DFT results

Calculations on Sr2RhIr3Ga4 (P-4m2) with r²SCAN yield a mean Bader charge (Sr) of 1.41 e, a mean Bader charge (Rh) of -0.69 e, a mean Bader charge (Ir) of -1.30 e and a mean Bader charge (Ga) of 0.44 e.
With r²SCAN, we obtain for Co₂SnP (Pmmn) a mean Bader charge (Co) of -0.04 e, a mean Bader charge (Sn) of 0.45 e and a mean Bader charge (P) of -0.36 e.
Calculations on La6Ni3Zn (P21/m) with r²SCAN yield a mean Bader charge (La) of 0.92 e, a mean Bader charge (Ni) of -1.42 e and a mean Bader charge (Zn) of -1.28 e.
Calculations on K2MoH7 (C2/c) with r²SCAN yield a mean Bader charge (K) of 0.81 e, a mean Bader charge (Mo) of 1.42 e and a mean Bader charge (H) of -0.43 e.
Calculations on Cs₃Sc₂NpTe₆ (C2/m) with r²SCAN+rVV10 yield a mean Bader charge (Cs) of 0.75 e, a mean Bader charge (Sc) of 1.72 e, a mean Bader charge (Np) of 1.68 e and a mean Bader charge (Te) of -1.23 e.
With r²SCAN, we obtain for Ba₃Sr₂Pd₃ (Cm) a mean Bader charge (Ba) of 1.03 e, a mean Bader charge (Sr) of 1.07 e and a mean Bader charge (Pd) of -1.75 e.
Calculations on U₄RhGa₁₂ (Im3̄m) with r²SCAN yield a mean Bader charge (U) of 1.27 e, a mean Bader charge (Rh) of -0.91 e and a mean Bader charge (Ga) of -0.35 e.
With r²SCAN, we obtain for Sc₈Ge₃SeS₄ (R3̄m) a mean Bader charge (Sc) of 1.64 e, a mean Bader charge (Ge) of -1.85 e, a mean Bader charge (Se) of -1.45 e and a mean Bader charge (S) of -1.52 e.
With r²SCAN, we obtain for Pt8Ga3Ge (Pm) a mean Bader charge (Pt) of -0.46 e, a mean Bader charge (Ga) of 0.94 e and a mean Bader charge (Ge) of 0.83 e.
Calculations on Pd₃Ga (I4/mcm) with r²SCAN yield a mean Bader charge (Pd) of -0.24 e and a mean Bader charge (Ga) of 0.72 e.
With r²SCAN, we obtain for Ba₂RhIr₃Sn₄ (P4̄m2) a mean Bader charge (Ba) of 1.29 e, a mean Bader charge (Rh) of -0.65 e, a mean Bader charge (Ir) of -1.27 e and a mean Bader charge (Sn) of 0.47 e.
With r²SCAN, we obtain for Li₂TaO₃ (Fddd) a mean Bader charge (Li) of 0.90 e, a mean Bader charge (Ta) of 2.43 e and a mean Bader charge (O) of -1.41 e.
Calculations on PrCuSn₂ (Cmcm) with r²SCAN yield a mean Bader charge (Pr) of 1.46 e, a mean Bader charge (Cu) of -0.44 e and a mean Bader charge (Sn) of -0.51 e.
Calculations on NaFe(SeO₃)₂ (Pnma) with r²SCAN+U yield a mean Bader charge (Na) of 0.91 e, a mean Bader charge (Fe) of 2.01 e, a mean Bader charge (Se) of 2.08 e and a mean Bader charge (O) of -1.18 e.
With r²SCAN+rVV10, we obtain for PbSn₃S₄ (Pm) a mean Bader charge (Pb) of 1.03 e, a mean Bader charge (Sn) of 1.03 e and a mean Bader charge (S) of -1.03 e.
Calculations on ordered GeTe₀.₈₇₅Se₀.₁₂₅ (R3m) with r²SCAN+rVV10 yield a mean Bader charge (Ge) of 0.43 e, a mean Bader charge (Te) of -0.40 e and a mean Bader charge (Se) of -0.67 e.
With r²SCAN+U, we obtain for Li5Fe3Sn2O10 (P-1) a mean Bader charge (Li) of 0.91 e, a mean Bader charge (Fe) of 1.58 e, a mean Bader charge (Sn) of 2.50 e and a mean Bader charge (O) of -1.43 e.
With r²SCAN, we obtain for NaGdRe₄O₁₆·4H₂O (P4̄n2) a mean Bader charge (Na) of 0.92 e, a mean Bader charge (Gd) of 2.34 e, a mean Bader charge (Re) of 2.95 e, a mean Bader charge (O) of -1.01 e and a mean Bader charge (H) of 0.64 e.
With r²SCAN+rVV10, we obtain for C₈H₉ClO₂ (Pnma) a mean Bader charge (C) of 0.25 e, a mean Bader charge (H) of 0.07 e, a mean Bader charge (O) of -1.16 e and a mean Bader charge (Cl) of -0.27 e.
With r²SCAN+U, we obtain for Rb₂NaTi₃F₁₂ (P2₁/m) a mean Bader charge (Rb) of 0.93 e, a mean Bader charge (Na) of 0.92 e, a mean Bader charge (Ti) of 2.20 e and a mean Bader charge (F) of -0.78 e.
With r²SCAN, we obtain for Pd₃Ag (I4/mmm) a mean Bader charge (Pd) of -0.05 e and a mean Bader charge (Ag) of 0.15 e.
With r²SCAN, we obtain for Sc₂IrGa₅ (I4/mmm) a mean Bader charge (Sc) of 1.47 e, a mean Bader charge (Ir) of -1.44 e and a mean Bader charge (Ga) of -0.30 e.
With r²SCAN+rVV10, we obtain for LiYIn₂Cl₆ (P2₁/c) a mean Bader charge (Li) of 0.92 e, a mean Bader charge (Y) of 2.17 e, a mean Bader charge (In) of 0.82 e and a mean Bader charge (Cl) of -0.79 e.
Calculations on Y3Cu3Ga8 (C2/m) with r²SCAN yield a mean Bader charge (Y) of 1.62 e, a mean Bader charge (Cu) of -0.55 e and a mean Bader charge (Ga) of -0.40 e.